Calculated properties

compound  symmetry  case  theory  remark  result
α-Al2O3  R-3c  F on O's site next to La on Al's site, charge +1  DFT (r2SCAN)  -  Bader atomic charge at a single O site (distance to defect centre: 3.2 Å) -1.57 e; O Bader charge averaged over 3 atoms located 3.4 Å from the center of the defect -1.67 e; O Bader charge averaged over 2 atoms located 3.6 Å from the center of the defect -1.67 e; O Bader charge averaged over 3 atoms located 3.9 Å from the center of the defect -1.66 e; Bader atomic charge at a single O site (distance to defect centre: 4.8 Å) -1.68 e; Bader atomic charge at a single O site (distance to defect centre: 5.5 Å) -1.68 e
a 2-atom Nb cluster on monolayer MoTe2  -  -  r²SCAN+rVV10  this method missed its lab check; reactions weren't searched for, so a lower one may exist  energy of a surface-bond-breaking form relative to the ground-state intact form -4.29 eV
Pt_Ru in a-Ru80P20  -  average over sites  DFT (r2SCAN)  a learned potential made the glass  net Bader charge of Pt -0.51 e; volume of the Bader basin of Pt 16.6 Å3; magnetic moment on Pt 0 Bohr magnetons; shortest Pt–X distance (X = any atom) 2.38 Å
zinc-blende GaAs  F-43m  Se on As's site next to a vacancy of As, net spin 0 μB at charge +2 and 1 μB at charge +1  HISS  one charge is never the lowest (negative U); the pair isn't bound at some charges  configuration-coordinate difference ΔQ between the q = +2 and q = +1 equilibrium geometries 8.52 amu^½ Å; maximum displacement of any atom between the q = +2 and q = +1 geometries 0.66 Å
rhombohedral BTO  -  Ir on the Ba site, under the most favourable growth conditions for the dopant, Δμ_Ir = 0 eV and Δμ_Ba = -5.47 eV relative to the elemental phases  r²SCAN with HSE06 band edges  not checked against measurements  E_f(q = -1, EF = E_VBM) 6.33 eV; defect formation energy with EF halfway between the VBM and CBM 2.85 eV
h-BN  P63/mmc  Al on B's site next to C on N's site, at the measured lattice, charge +1, atom: Al with 3 N at 1.78 to 1.98 Å and 1 C at 1.91 Å, part of the defect  HSE06 ΔSCF on r²SCAN geometries  such values missed their lab check, which had only other elements  Al 2p core-level binding energy shift relative to substitutional Al on the B site in charge state 0 1.50 eV
monoclinic ZrO2  P21/c  F on O's site next to Si on Zr's site, charge -1, on the O site with 4 Zr at 2.15 to 2.27 Å, atom: F with 3 Zr at 2.19 to 2.29 Å, 3 O at 2.44 to 2.59 Å and 1 Si at 2.71 Å, part of the defect  r²SCAN ΔSCF  such values missed their lab check, which had only other elements  F 1s core-level binding energy shift relative to substitutional F on the O site in charge state +1 -0.86 eV; initial-state term of ΔEB(F 1s) (reference: F on the O site, defect charge +1) -0.62 eV; final-state component of the F 1s CLS (vs. F_O with q = +1) -0.24 eV
amorphous Si2N2O surface with 1.7 NH2/nm², 3.4 OH/nm² and 3.4 NH/nm²  -  etch step (*N)(*O)2Si(NH2) + HF(g) + NH3(g) → (*N)(*O)2SiF + NH3(g) + NH3(g) (HF replacing NH2, with NH3 as the proton's relay), cleavage of the 1.71 Å bond of the Si initially coordinated by O at 1.63 and 1.64 Å and N at 1.71 and 1.72 Å, cell area 1.18 nm²  r²SCAN+rVV10  not checked against measurements; a proton is already shared or passed in the adsorbed state; one patch of a glass that a learned potential made; one site of one small amorphous model; other bonds change too; the surface is metastable, as it has a lower form  pre-reaction coadsorption energy of the two molecules (negative values indicate binding) -1.73 eV
RP-type layered perovskite Sr5Zr4O13  -  at 0 K, fixed strain, monodomain, Cmc2_1 at zero stress, axes a ≤ b from the undistorted RP cell  DFT (PBEsol)  not checked against measurements; the cell is polar, so this may be a frozen ferroelectric's response  effective dielectric constant along the b axis over a ±1 MV/cm field range 34.1; induced dipole moment per unit volume along b at 1 MV/cm (dielectrically stiffer sense) 2.91 μC/cm2; b-axis energy storage density (ESD) at 1 MV/cm in the stiffer sense 1.45 J/cm³; b-axis polarization induced by a 1 MV/cm field of the softer polarity 2.94 μC/cm2; energy-storage density W at E = 1 MV/cm (E ∥ b, softer polarity) 1.47 J/cm³
Si(100)-(2×1) with every dimer capped by one OH and one H, the OH groups aligned on one side of the row  -  N atom (in a molecule with no bond to the surface; bonded to 3 C; accepting an H bond from O) of intact adsorbed NEt3, surface coverage 0.85 nm⁻²  r²SCAN on r²SCAN+rVV10 geometries  the surface is metastable, as it has a lower form  net Bader charge of the nitrogen atom in the ground state -1.11 e; Bader atomic charge q(N) in the core-hole final state, hole charge counted -1.13 e; Bader electron gain ΔN of the adsorbate in response to core ionization (overestimates the transferred charge) 0.13
a-In-Zn-O (cation ratio In:Zn = 1:5)  -  mean spectrum of 8 random O atoms, melt-quench model no. 5, without defects, 1 eV smearing, energy calibration from the experimental ZnO peak position  LAK with a full core hole on r²SCAN geometries  not checked against measurements; a learned potential made the glass  peak absorption cross section at the oxygen K edge (1st peak out of 2) 0.92 Mb; peak absorption cross section at the oxygen K edge (2nd peak out of 2) 0.88 Mb
gas-phase dissociative electron attachment e⁻ + SeMe(OSiMe3) → SeMe⁻ + OSiMe3  -  -  ωB97M-V//ωB97X-D3(BJ)  not checked against measurements  reaction threshold energy from thermochemistry at 0 K 1.10 eV
α-quartz silicon dioxide  P3_221, No. 154  B on the Si site complexed with P on the Si site, spin-polarized, total moment 1 μB at charge state +1 and 0 μB at charge state 0, not the lowest-energy structure but a metastable one at charge state 0  DFT (r2SCAN)  such values missed their lab check  effective phonon energy ħΩ in charge state +1, along the +1/0 configuration coordinate 34 meV; Franck–Condon energy EFC in final charge state 0, from the ground-state geometry of initial charge state +1 0.88 eV; SHR in charge state 0, from the geometry of charge state +1 17; effective phonon energy ħΩ in charge state 0, along the +1/0 configuration coordinate 39 meV; PL FWHM (0 K, electron capture, initial charge +1) 0.61 eV
amorphous indium gallium zinc oxide with an atomic ratio of In:Ga:Zn = 5:1:3  -  O atom (bonded to 4 In; 3.46 Å from the defect) at an O vacancy holding one H (charge -1; as H on metal; the missing O was bonded to 2 In, 1 Ga and 1 Zn; nearest metals Ga at 1.8 Å, In at 2.1 Å, In at 2.2 Å, Zn at 2.2 Å and In at 3.5 Å)  DFT (r2SCAN)  not checked against measurements; a learned potential made the glass; it may ionize in a larger cell; metals trap two of the electrons, and in HSE06 such forms are almost never as stable as charge +1; without the cell's charged background, about 0.2 eV higher per unit of positive charge; with the core hole its sign may differ  initial-state ΔBE(O 1s) vs. the O mean in the defect-free film -0.34 eV; initial-state ΔBE(O 1s) vs. the same atom without the defect -0.11 eV
Si0.5Ge0.5(100) with every dimer's Si capped by OH and its Ge by H, the OH groups on alternate sides of the row  -  band of the bend of GeH bonded to three Si (2 modes per cell) at the reacting site after the step O-H* + MoO2Cl2 → O-MoO2Cl* + HCl, cell area 1.2 nm²  r²SCAN+rVV10  one random arrangement of the alloy; the product may have lower forms  fraction of the band's vibrational character from the assigned motion 70 %
monoclinic HfO2(-111) hydroxylated to 2.3 bridged and 2.3 terminal OH groups/nm²  -  surface Hf atom (bonded to 6 O, and to Cl of the adsorbate; 1.8 Å below the adsorbate-free surface's top heavy atom; one of 2 alike) beside intact adsorbed SiMeCl3, surface coverage 0.76 nm⁻²  r²SCAN+rVV10  at best metastable, as a reacted form is lower  smallest bond length d(Hf–O) 2.04 Å; maximum bond distance r_max(Hf–O) 2.26 Å; Hf–Cl(ads) bond length 2.69 Å